Calculated properties

crystal & space group & case & theory & semilocal ionisation energy [eV] & semilocal electron affinity [eV] & experimental value \\
\hline
AlB2N3 & P-62m & (0001) surface & r2SCAN+rVV10 & 5.25 & 2.14 & - \\
AlClO & Pmmn, no. 59 & (0 0 1)-oriented surface & r2SCAN+rVV10 & 8.22 & 1.57 & - \\
Al$_{2}$Se$_{4}$Zn & I$\bar{4}$, no. 82 & (1 0 2)-oriented surface, atoms: as cut & r2SCAN+rVV10 & 5.86 & 2.96 & - \\
anti-litharge CuI & - & (0 0 1)-oriented surface & r2SCAN+rVV10 & 4.72 & 2.72 & CuI (F-43m): ionisation energy 6 eV (photoemission threshold), electron affinity 3 eV \\
Be$_{2}$Se$_{4}$Th & C222, no. 21 & (0 2 1)-oriented surface & r2SCAN+rVV10 & 5.84 & 4.64 & - \\
chalcopyrite CuAlSe2 & I-42d & (110) surface, against: water & r2SCAN+rVV10 & 5.34 & 3.67 & - \\
F$_{6}$PdZn & R$\bar{3}$, no. 148 & (01$\bar{1}$2)-oriented surface & r2SCAN+rVV10 & 9.66 & 7.46 & - \\
FO$_{5}$TaU & P$\bar{1}$, no. 2 & (1 0 0)-oriented surface & r2SCAN+rVV10 & 9.13 & 6.84 & - \\
CuOTl & C2/m, no. 12 & (0 1 0)-oriented surface & r2SCAN+rVV10 & 3.49 & 3.19 & - \\
Al$_{2}$CdSe$_{4}$ & I$\bar{4}$2m, no. 121 & (1 0 3)-oriented surface & r2SCAN+rVV10 & 6.48 & 4.06 & - \\
ScOBr & Pmmn & (001) surface & r2SCAN+rVV10 & 7.59 & 3.78 & - \\
α-O$_{8}$Pb$_{3}$V$_{2}$ & - & (0 0 1)-oriented surface & r2SCAN+rVV10 & 5.77 & 2.64 & - \\